Q: What does RPBE on rescaled rev-vdW-DF2 geometries give for outward diffusion of F at the Si-terminated NiSi2(111) surface (the most weakly bound atom of an adsorbed layer of 9.8 F atoms/nm² (5 per cell), with the others left on the surface, from its most stable site 2.58 to 5.16 Å deep to that up to 2.58 Å deep) (remark: not checked against measurements; a whole plane shifted sideways, so it may depend on the slab's size; not the effective barrier, as the route passes a lower minimum that would trap the atom)?
A: The energy of the saddle point relative to the starting site, without zero-point energy is 0.47 eV.

Task: estimate the r2SCAN+rVV10 on rescaled rev-vdW-DF2 geometries result for inward diffusion of H at the Si-terminated (021) face of the C49 phase of TiSi2 (axes a < c < b, the most weakly bound atom of an adsorbed layer of 9.8 H atoms/nm² (8 per cell), with the others left on the surface, from its most stable site up to 2.37 Å deep to that 2.37 to 4.73 Å deep) (remark: not checked against measurements; the real surface would probably be partly covered by its own adatoms; metastable, as a structure with another adatom moved lies lower; a lower minimum on the outer side makes the barrier from there higher; the saddle leads to a state with another adatom moved; not the effective barrier, as the route passes a lower minimum that would trap the atom).
Answer: energy of the saddle point relative to the starting site, without zero-point energy 0.17 eV